First-principles data

a-GeS<sub>2</sub>, reaction S-S + CH3OH → S-OCH3 + H-S of one molecule with one S-S bond, at one 2.06 Å bond picked for a low product, with the attacked S bonded to 1 S and 1 Ge, and the leaving S to 1 S and 1 Ge at an angle of 95° to the bond | r2SCAN+rVV10 (remark: barely checked against measurements; a learned potential made the glass; probably about 0.2 eV too low, to judge by coupled cluster on molecules; the highest of 2 saddles) | ΔE‡ (relative to the separated gas molecule and glass): 2.80 eV | activation energy relative to the molecule's lowest-energy state next to the bond: 3.24 eV
trigonal Ni<sub>2</sub>Al<sub>3</sub> (P-3m1, trigonal), B bound to the Al vacancy, most favorable of the nonequivalent Al sites, B surrounded by 6 Ni and 6 Al, counting the cost of creating the vacancy, B supplied by B<sub>2</sub>H<sub>6</sub> with H<sub>2</sub> evolution, Al chemical potential from its elemental phase | RPBE on rescaled r2SCAN geometries (remark: not checked against measurements) | energy of solution ΔE<sub>sol</sub> (ZPE not included): 2.16 eV | impurity solution energy after r2SCAN zero-point correction: 1.78 eV